First-principles data

With ωB97M-V//ωB97X-D3(BJ), we obtain for the gas-phase conversion of RuHF4 to RuH2F3 via protonolysis by H2 with release of HF (remark: this method missed its lab check on transition metals' reaction enthalpies; a species has a lower, rearranged form; a species is a high-lying doublet, not what would really form) a heat of reaction ΔH at 298 K of 74.4 kJ/mol, a ΔrG(100 °C, 1 bar) of 62.5 kJ/mol, a ΔrG(200 °C, 1 bar) of 59.7 kJ/mol, a ΔrG(300 °C, 1 bar) of 57.1 kJ/mol and a ΔrG(400 °C, 1 bar) of 54.6 kJ/mol.